Calculations on W₂Cr (#139) with r2SCAN yield an average Bader charge of W of -0.15 e and an average Bader charge of Cr of 0.30 e.
Calculations on PtCuZnAl (#216) with r2SCAN yield a λ_dip (reflectance) of 500 nm and a dip reflectance of 26 %.